First-principles data

- Na2ZnGeO4 [C2/m, no. 12], (010) slab, 6.1 Å thick film: PBE mean nearest-neighbour distance 1.971 angstrom, film thickness (nucleus to nucleus) 5.516 angstrom, shortest interatomic distance 1.784 angstrom
- gamma′-Ni3Ga, (111) slab, 4.1 Å thick film: PBE mean nearest-neighbour distance 2.457 angstrom, film thickness (nucleus to nucleus) 2.377 angstrom, shortest interatomic distance 2.428 angstrom
- NbMoCN [P3m1, no. 156], (11-20) slab, 4.4 Å thick film: PBE mean nearest-neighbour distance 2.091 angstrom, film thickness (nucleus to nucleus) 2.827 angstrom, shortest interatomic distance 2.033 angstrom
- hexagonal La2O2S, (11-20) slab, 6.0 Å thick film: PBEsol mean nearest-neighbour distance 2.421 angstrom, film thickness (nucleus to nucleus) 4.127 angstrom, shortest interatomic distance 2.258 angstrom
- ordered GeS0.25Se0.75 [Pmc2_1, no. 26], isolated sheet, 1-layer slab: rev-vdW-DF2 mean nearest-neighbour distance 2.508 angstrom, z_max − z_min of the atomic positions 2.613 angstrom, cell parameter a 3.900 angstrom, lattice constant b 8.499 angstrom
- wurtzite ZnS [P63mc], (11-20) surface, 7.6 Å film: PBEsol mean nearest-neighbour distance 2.263 angstrom, film thickness (nucleus to nucleus) 5.958 angstrom, shortest interatomic distance 2.237 angstrom
- 6R-TaS2 [R3m, no. 160], isolated sheet, 2 ML: PBE+D3(BJ) mean nearest-neighbour distance 2.468 angstrom, z_max − z_min of the atomic positions 8.978 angstrom, average layer spacing d_avg 5.865 angstrom
- L12 PtNi3 [Pm-3m, no. 221], (111) slab, 4.2 Å thick film: PBE mean nearest-neighbour distance 2.515 angstrom, film thickness (nucleus to nucleus) 2.123 angstrom, shortest interatomic distance 2.494 angstrom
- Au2Ag, (0001) slab, slab thickness ca. 14 Å, Miller indices {111} in the underlying cubic lattice, Li substitution at the outermost Au positions: PBEsol mean nearest-neighbour distance 2.739 angstrom, z_max − z_min of the atomic positions 11.40 angstrom, nearest-neighbour distance from a substitution site to the rest of the slab 2.676 angstrom
- HfCoNiSi2 [I-4m2, no. 119], (100) slab, 5.6 Å thick film: PBE mean nearest-neighbour distance 2.334 angstrom, film thickness (nucleus to nucleus) 4.200 angstrom, shortest interatomic distance 2.189 angstrom
- MnAu2 [I4/mmm], (001) surface, 17.2 Å film: PBEsol mean nearest-neighbour distance 2.739 angstrom, film thickness (nucleus to nucleus) 15.72 angstrom, shortest interatomic distance 2.730 angstrom
- BaAgO2, (001) slab, about 9 Å thick, orientation given in the ordered crystal's axes, with potassium in place of the outermost barium: PBE mean nearest-neighbour distance 2.191 angstrom, z_max − z_min of the atomic positions 6.750 angstrom, nearest-neighbour distance from a substitution site to the rest of the slab 2.745 angstrom
- delta-WN, (11-20) slab, 5.7 Å thick film: PBE mean nearest-neighbour distance 2.110 angstrom, film thickness (nucleus to nucleus) 4.143 angstrom, shortest interatomic distance 2.091 angstrom
- awaruite (Ni3Fe), (111) slab, 8.2 Å thick film: PBE mean nearest-neighbour distance 2.454 angstrom, film thickness (nucleus to nucleus) 6.078 angstrom, shortest interatomic distance 2.433 angstrom
- kotulskite (PdTe) [P6_3/mmc, no. 194], (11-20) slab, 10.5 Å thick film: PBE mean nearest-neighbour distance 2.722 angstrom, film thickness (nucleus to nucleus) 8.374 angstrom, shortest interatomic distance 2.683 angstrom
- Ta [Im-3m], (001) surface, 6.6 Å film: PBE mean nearest-neighbour distance 2.795 angstrom, film thickness (nucleus to nucleus) 4.706 angstrom, shortest interatomic distance 2.795 angstrom
- ordered Zr0.5Ti0.5GeSi [C2, no. 5], (100) slab, 4.4 Å thick film: PBEsol mean nearest-neighbour distance 2.490 angstrom, film thickness (nucleus to nucleus) 4.165 angstrom, shortest interatomic distance 2.411 angstrom
- 3R-MoSSe [R3m], sheet, 2 layers: PBE+D3(BJ) mean nearest-neighbour distance 2.446 angstrom, z_max − z_min of the atomic positions 9.407 angstrom, average layer spacing d_avg 6.164 angstrom
- c-BAs, (110) slab, 11.9 Å thick film: PBE mean nearest-neighbour distance 2.057 angstrom, film thickness (nucleus to nucleus) 10.57 angstrom, shortest interatomic distance 2.013 angstrom
- ordered Cd0.5Hg0.5S [P3m1, no. 156], (11-20) slab, 6.2 Å thick film: PBEsol mean nearest-neighbour distance 2.468 angstrom, film thickness (nucleus to nucleus) 4.426 angstrom, shortest interatomic distance 2.427 angstrom
- Y2C, (11-20) slab, ~7 Å thick, outermost Y replaced by Sc: PBEsol mean nearest-neighbour distance 2.195 angstrom, z_max − z_min of the atomic positions 4.908 angstrom, nearest-neighbour distance from a substitution site to the rest of the slab 2.148 angstrom
- MnFe, (101) film, about 8 Å thick ({111} on the underlying cubic axes), with Pd for the outermost Mn: PBEsol (remark: doubtful: the cells may be in different spin or electronic states, so their differences needn't come from the stated change) mean nearest-neighbour distance 2.371 angstrom, z_max − z_min of the atomic positions 6.559 angstrom, nearest-neighbour distance from a substitution site to the rest of the slab 2.453 angstrom
- MnFeSeTe [Pmm2, no. 25], isolated sheet, 2 ML: PBE+D3(BJ) mean nearest-neighbour distance 2.433 angstrom, z_max − z_min of the atomic positions 9.435 angstrom, average layer spacing d_avg 6.005 angstrom
- HfSnS4 [C2/m], sheet, 2 layers: PBE+D3(BJ) mean nearest-neighbour distance 2.549 angstrom, z_max − z_min of the atomic positions 8.788 angstrom, average layer spacing d_avg 5.844 angstrom